First-principles data

When the surface step CH2CHCH* + O* → CH2CHC* + OH* on the (111) face of rhodium is calculated with r2SCAN+rVV10//rev-vdW-DF2 (remark: the same calculation in rev-vdW-DF2 missed its lab check; the slab's lower magnetic state isn't used), the activation barrier with respect to the separately adsorbed reactants is 1.33 eV. We ran DFT (r2SCAN) on Va_Mo-Mn_Mo in body-centered cubic molybdenum (in the lowest form on its migration path) (remark: a rival form or path lies close; the same calculation in PBEsol missed its lab check) and found that its minimum principal component of the elastic dipole tensor (positive = expansive) is -12.6 eV, its middle principal value of the elastic dipole tensor Pij (positive = expands the crystal) is -11.7 eV and its maximum eigenvalue of the elastic dipole tensor Pij (positive = expansive) is -11.7 eV. When gaseous In(NH2) (name: amidoindium) is calculated with PBE0-D3(BJ)//ωB97X-D3(BJ) (remark: not checked against measurements), the vertical IP is 8.52 eV and the adiabatic IP is 7.81 eV. When the aqueous cleavage of the Si-Si bond of Si(SiH3)F2-SiH3 (a cluster model of silicon) by HF (no further explicit waters, etchant at 1 mol/L, direct path with no adduct) is calculated with PBE0-D3(BJ)/SMD//B3LYP-D4 (remark: this method missed its lab check), the G(reactant complex) − G(separated reactants) at 25 °C is 20.1 kJ mol⁻¹, the Gibbs energy of the transition state relative to the separated reactants (Si-F forms, Si-Si breaks and H transfer, 25 °C) is 162.2 kJ/mol and the G(product complex) − G(separated reactants) at 25 °C is -110.2 kJ mol⁻¹. We ran hybrid DFT (HSE06) on the Mo adatom on freestanding 1L-MoS2 (2H, biaxial strain ε = +4%) (remark: a charge is only barely stable) and found that its favored charge state with the Fermi energy at the gap centre is 1 e, its highest stable charge state is 1 e and its most negative stable charge state is -1 e. We ran DFT (r2SCAN) on He_i migration in α-alumina (path: the lowest for long-range travel, charge 0) (remark: not checked against measurements) and found that its diffusion energy barrier is 2.34 eV, its activation volume for migration (positive when the barrier increases with pressure) is 2.6 Å^3, its biaxial strain sensitivity of the activation energy for migration, (001) plane, tension positive is -155 meV/%, its min. dE_m/dε over orientations (uniaxial stress ∥ [100], tensile ε > 0) is -93 meV/% and its maximum strain derivative of the migration barrier over orientations, uniaxial stress along [100] (tensile strain positive) is -36 meV/%. We ran r2SCAN-D4//ωB97X-D3(BJ) on the reaction ZrF4(NH3)(g) + e⁻ → ZrF3(NH3)⁺(g) + F(g) + 2e⁻ (remark: not checked against measurements) and found that its thermodynamic energy threshold E_thr at 0 K is 12.73 eV. When copper on the molybdenum sublattice at the (110) stacking fault in molybdenum disilicide (space group I4/mmm, No. 139) (with a shift of 1/4[1-11]) is calculated with DFT (r2SCAN), the Bader charge of Cu at the site nearest the fault plane is 0.00 e, the nearest-neighbor distance of Cu on the site nearest the fault plane is 2.425 Å, the Bader charge on Cu in the bulk-like region far from the fault is 0.02 e, the dNN(Cu) far from the fault is 2.605 Å and the relaxation volume Ω_rel in the bulk-like region distant from the fault is 0.0 Å^3. We ran B2GP-PLYP-D3(BJ)//ωB97X-D3(BJ) on the gas-phase dissociation SiH2(NHtBu)2 → SiH2(NHtBu) + NHtBu (remark: not checked against measurements) and found that its bond dissociation energy at 0 K is 4.27 eV. We ran HSE06 ΔSCF on r2SCAN+rVV10 geometries on a surface C atom (bonded to 3 H, and to C of the adsorbate; 1.8 Å above the adsorbate-free surface's top heavy atom) beside reacted 3-hexyne (turned into C7H13 (with CH3 from the slab, on Si)) on α-cristobalite SiO2(101) with 2.4 OSiMe3 and 2.4 OH per nm² (coverage 0.61 per nm²) (remark: its lab check passed, but had no case like this; one of several forms of this termination; other products may be lower) and found that its carbon 1s ionisation energy referred to the adsorbate-free surface's vacuum level after calibration against a single measured line is 289.60 eV. We ran DFT (r2SCAN) on Pt-site Ir at the (111) ISF in platinum (space group Fm-3m, No. 225) and found that its Bader charge of Ir at the site nearest the fault plane is 0.17 e, its nearest-neighbor distance of Ir on the site nearest the fault plane is 2.766 Å, its Bader charge on Ir in the bulk-like region far from the fault is 0.19 e, its dNN(Ir) far from the fault is 2.764 Å and its relaxation volume Ω_rel in the bulk-like region distant from the fault is -1.1 Å^3. We ran ωB97M-V//ωB97X-D3(BJ) on the gas-phase dissociation Zr(NEtMe)3⁺ (rearranged) → Zr(NEtMe)2 + NEtMe⁺ (rearranged) (remark: not checked against measurements; a ground state's spin is unsure; spin-contaminated) and found that its energy change on dissociation at 0 K is 4.24 eV. When the point defect Ti_i in GeSi3 (space group P-4m2, No. 115) (an ordered alloy, with the pure elements as reservoirs) is calculated with rev-vdW-DF2 with HSE06 band edges (remark: a lower state may be missing; not checked against measurements), the defect formation energy at mid-gap is 1.24 eV and the preferred defect charge q with the electron chemical potential at mid-gap is 1 e. When an isolated slab with 8 metal-atom layers built from bulk P21/c HfO2 in the (011) orientation (in-plane lattice relaxed, with areas as cut, bare) is calculated with HSE06 on r2SCAN+rVV10 geometries (remark: not checked against measurements), the surface energy σ (mean of both faces) is 1.6 J/m^2, the E − E(bulk monoclinic P21/c) is 460.4 meV per cation and the magnitude of the vacuum-level step across the film is 0.01 eV. We ran DFT (r2SCAN) on P42/nmc Al:HfO2 (12.5% Al on the cation sublattice, 3.12% compensating V_O on the O sublattice, dopants filling adjacent (010) cation planes in sequence, indexed in the polar-phase cell) (stress-free, Hf28Al4O62 cell) (remark: not checked against measurements; the tetragonal cell is distorted, and is tetragonal only on average) and found that its direction-averaged optical permittivity is 4.53. When the SiH(OH)2 + H⁻ channel of DEA to gaseous SiH2(OH)2 is calculated with r2SCAN-D4//ωB97X-D3(BJ) (remark: not checked against measurements), the thermodynamic energy threshold E_thr at 0 K is 3.12 eV. When the point defect Tl_Si in c-silicon (net spin 1 μB at charge 0 and 0 μB at charge -1) is calculated with DD-r2SCAN (remark: from an extrapolated curve; such barriers missed their lab check, and real ones can be far lower), the classical electron capture barrier at charge 0 from the configuration coordinate diagram is 0.99 eV and the hole capture barrier Eb (classical, CCD, initial charge state q = -1) is 0.25 eV. We ran r2SCAN+rVV10 on a free-standing rutile (P42/mnm) TiO2(100) slab with 6 cation layers (2×2 cell, with 1 NH3 taken up on each face per 54 Å² cell) (remark: not checked against measurements; sensitive to the arrangement of H; the k-mesh can miss a band edge) and found that its ionisation energy (mean of both faces) is 6.67 eV, its electron affinity referenced to the mean vacuum level of the two surfaces is 4.12 eV and its calculated bandgap (counting any surface states) is 2.5 eV. When the reaction Ti(N(CH3)2)4* + H* → Ti(N(CH3)2)3* + HN(CH3)2* on Al-terminated Al3Ti(110) is calculated with harmonic transition-state theory on r2SCAN+rVV10//rev-vdW-DF2 (remark: the same calculation in rev-vdW-DF2 missed its lab check on barriers; may include the slab's own magnetism; only an estimate, as no saddle converged), the log10 of the forward rate coefficient in s⁻¹ per surface site at 200 °C, for unit coverages of the reactants is 3.5, the log10 of the forward rate coefficient in s⁻¹ per surface site at 300 °C, for unit coverages of the reactants is 5.3, the log10 of the forward rate coefficient in s⁻¹ per surface site at 400 °C, for unit coverages of the reactants is 6.6 and the log10 of the backward rate constant in site⁻¹ s⁻¹ at 300 °C and unit coverages is -6.3. When H_i-H_i in wurtzite aluminum nitride (charge -1, spin 1/2, about C3v symmetry, nucleus: Al with 4 N at 1.87 to 1.90 Å and 1 H at 2.00 Å, 2.0 Å from the atom with the most spin, mean of 3 alike) is calculated with hybrid DFT (HSE06) (remark: this charge is never the stable one; the isotropic part lacks core polarization), the smallest-magnitude principal value of the ²⁷Al hyperfine tensor is -7.80 MHz, the principal ²⁷Al hyperfine coupling of second-largest magnitude is -11.1 MHz and the largest-magnitude principal value of the ²⁷Al hyperfine tensor is -11.1 MHz. When the etch step *RuCl3 + *Cl → RuCl4(g) (the Ru is an adatom, and takes Cl from the terrace) on Ru(0001) with 4.0 Cl per nm² on its terrace (1.01 nm² cell) is calculated with r2SCAN+rVV10 (remark: a structure isn't fully relaxed; the open-shell product is less sure), the ΔZPE for the step to the separated products is -0.03 eV. We ran DFT (PBEsol) on anti-site disordering in palladium silicide (space group P-62m, No. 189) (long-range order parameter 0.90, where 1 is ordered and 0 random) (remark: a cell changed shape, which a film might not allow) and found that its closest Si···Si contact is 2.48 Å, its shortest Si–Pd distance is 2.30 Å and its closest Pd···Pd contact is 2.56 Å. When an O atom (bonded to 1 In, 1 Ga and 1 Zn; 2.17 Å from the defect) at interstitial H (charge -1; as a hydroxyl; nearest metals Zn at 2.5 Å, Zn at 2.6 Å, Ga at 2.7 Å, Zn at 2.8 Å and Ga at 3.2 Å) in a-InGaZnO4 (cooling rate 3 K/ps) is calculated with HSE06 on r2SCAN geometries (remark: such values missed their lab check; a learned potential made the glass; metals trap two of the electrons, and in HSE06 such forms are almost never as stable as charge +1; includes a lasting rearrangement of the glass), the oxygen-17 quadrupolar coupling C_Q is 3.90 MHz. When the point defect Sn_Zr in monoclinic zirconia (space group P21/c, No. 14) (neutral, 1e20 defects/cm³, averaged over directions) is calculated with HSE06 (partly with r2SCAN force constants) + T-matrix and Boltzmann transport (remark: the same calculation in r2SCAN missed its lab check; the host's anharmonic force constants fit less well than usual), the drop in κ_lat at T = 300 K is 8.6 % and the extra thermal resistivity at T = 300 K is 8.5 m K/kW. We ran rev-vdW-DF2 on an antiparallel bilayer of boron phosphide on MoS2 in AbA Ac stacking (sites lettered from the bottom, anions in capitals, strained to a common lattice) (remark: not checked against measurements) and found that its Δφ (electrostatic potential in vacuum, above minus below) is 175.2 mV. We ran hybrid DFT (HSE06) on ReBe2 (space group P63/mmc) (remark: not checked against measurements) and found that its ρλ along the a axis at constant λ is 10.9 ×10⁻¹⁶ Ω m², its c-axis ρ₀λ figure of merit in the constant-mean-free-path approximation is 7.51 ×10⁻¹⁶ Ω m² and its product of bulk resistivity and electron mean free path, averaged over current directions, with constant mean free path is 9.48 ×10⁻¹⁶ Ω m². When V_O with added S near the a-HfO2/a-In3GaZn2O8 interface (0.5 Å into the amorphous In3GaZn2O8 from interface 1) is calculated with hybrid DFT (HSE06) (remark: one site in one model), the spin-only total magnetic moment of the supercell, charge state 0 is 0.00 μB, the minimum bond length at the S atom (S–Zn bond), charge state 0 is 2.197 Å and the IAO charge of the S atom, charge state 0 is -0.60 e. We ran transition-state theory on r2SCAN+rVV10 on an isolated Cu adatom on W(110) with 25% Ni in the top layer (remark: not checked against measurements; the added element's arrangement is assumed) and found that its site-to-site jump frequency per path along the easiest direction at 25 °C is 840 s⁻¹, its site-to-site jump frequency per path along the easiest direction at 100 °C is 67000 s⁻¹, its site-to-site jump frequency per path along the easiest direction at 250 °C is 1e+07 s⁻¹ and its site-to-site jump frequency per path along the easiest direction at 400 °C is 1.6e+08 s⁻¹. When Cu3Ga8Lu3 (space group Immm, No. 71) (r2SCAN structure, axes a < b < c) is calculated with r2SCAN + SOC, the ballistic conductance per unit area across the (111) plane is 0.308 ×10¹⁵ S/m². We ran r2SCAN+rVV10//PBE0-D3(BJ) on the gas-phase reaction Ir(acac)(cod) → Ir(cod) + acac (acac: acetylacetonate, cod: 1,5-cyclooctadiene) (remark: not checked against measurements) and found that its reaction enthalpy at 298 K is 492.8 kJ mol⁻¹. When the dissociative (e, 2e) ionization of an isolated SnH2(NH3) molecule into free NH3 and the loosely bound complex SnH2⁺ is calculated with r2SCAN-D4//ωB97X-D3(BJ) (remark: not checked against measurements), the thermodynamic energy threshold E_thr at 0 K is 8.70 eV. We ran PBE0-D3(BJ)//ωB97X-D3(BJ) on the gas-phase dissociative ionization e⁻ + GeMe2(OMe) → GeMe2⁺ + OCH3 + 2 e⁻ (remark: not checked against measurements) and found that its thermodynamic energy threshold E_thr at 0 K is 10.34 eV.